formula & case & functional & remark & lower bound of log10 of the TiN(100)-to-HfO2 uptake-rate ratio at 150 °C & lower bound of log10 of the TiN(100)-to-HfO2 uptake-rate ratio at 250 °C & upper limit of log10 of the uptake rate on TiN(100) over that on HfO2 at 150 °C & upper limit of log10 of the uptake rate on TiN(100) over that on HfO2 at 250 °C \\
\hline
bare TiN(100) versus amorphous HfO2 with 6.7 OH per nm² & initial uptake of tetrakis(dimethylamido)hafnium after the inhibitor (dimethylamino)trimethylsilane (100 Pa; a full layer wherever it stays), precursor at 10 Pa & transition-state theory on r²SCAN+rVV10 (no better than guessing on published processes) & this method missed its lab check on sticking probabilities; first steps on ideal surfaces, not a film's selectivity; one patch of a glass that a learned potential made; the limits are for a further step that takes 1 s or no time; this approach missed its lab check on selectivity; uptake on HfO2 is rough; uptake on TiN(100) may be too high & 4.8 & 6.0 & 17.7 & 16.7 \\